Computed values

Task: estimate the r2SCAN's bands with HSE06's correction to the gap (without spin-orbit coupling) result for Cs2NiAs2 (space group Cmcm) (temperature: 600, doping: 20).
Answer: calculated energy gap Eg of the underlying band structure (overlap taken as negative) 1.58 eV